First-principles data

DFT-r2SCAN run on Gd3BiO7 (P-1), (102)-oriented surface, top layer 3 O, then 3 O and O finished: γ_surf = 0.88 J m⁻²
DFT-r2SCAN run on BiInO3 (Pnma), (100) surface, ending in 2 O over BiO finished: γ_surf = 0.86 J m⁻²